Simulation summary

* Be<sub>2</sub>CaGe<sub>2</sub> (space group P4/nmm), Ga dopant on a Ge site (4-fold site), 25% Ga: SCAN density of states within about 0.4 eV of the Fermi level 0.164 states/eV per atom
* NiPtFe<sub>2</sub> (space group P4/mmm), Co dopant on a Ni site, 12.5% Co: GGA-PBEsol density of states within about 0.4 eV of the Fermi level 0.793 states/eV per atom, spin polarisation near the Fermi level -33.54 %, net spin moment of the cell 52.96 μB, largest spin moment on one atom 2.780 μB
* alpha-Ti (space group P63/mmc): GGA-PBE density of states within about 0.4 eV of the Fermi level 1.258 states/eV per atom
* orthorhombic PdSe<sub>2</sub> (space group Pbca), neutral Li in an interstitial position, 24-atom cell: LDA density of states within about 0.4 eV of the Fermi level 0.579 states/eV per atom
* Co4NiSi10 (space group C2/m), Ge substituting for Si (site 4 of 5), 1 in 30: r²SCAN density of states within about 0.4 eV of the Fermi level 0.257 states/eV per atom
* AuHf<sub>2</sub> (space group I4/mmm), vanadium dopant on a Hf site, under -0.75% of biaxial strain in the (001) plane, 1 in 18: GGA-PBEsol density of states within about 0.4 eV of the Fermi level 0.567 states/eV per atom
* BaTaO3 (space group Pm-3m): GGA-PBEsol density of states within about 0.4 eV of the Fermi level 0.225 states/eV per atom
* MoTi<sub>3</sub>Se<sub>4</sub>Te<sub>3</sub>S (space group Pm): LDA density of states within about 0.4 eV of the Fermi level 0.649 states/eV per atom
* TiHfCN (space group R3m), neutral Ti vacancy, 28-atom cell: rev-vdW-DF2 density of states within about 0.4 eV of the Fermi level 0.205 states/eV per atom
* ZrHf<sub>2</sub>ScN (space group Cmcm): GGA-PBEsol (remark: doubtful: the average over energy may be far from the value at the Fermi level itself, and can even change the other way) density of states within about 0.4 eV of the Fermi level 0.674 states/eV per atom
* beta-TiBr<sub>3</sub>, Sn dopant on a Ti site, 1 in 6: GGA-PBE density of states within about 0.4 eV of the Fermi level 0.404 states/eV per atom, net spin moment of the cell 0.000 μB, largest spin moment on one atom 0.000 μB
* SnHgNa<sub>2</sub> (space group F-43m), Au dopant on a Hg site, 1 in 8: PBE+D3(BJ) density of states within about 0.4 eV of the Fermi level 0.165 states/eV per atom